DFT (PBEsol) run on Al₂In₄P₂As₃Sb (P1, no. 1) (remark: doubtful: it includes the strain energy of another functional's geometry) finished: enthalpy of mixing ΔH_mix from the Cm end members Al₆P₂As₃Sb and In₆P₂As₃Sb = -3.762 meV/atom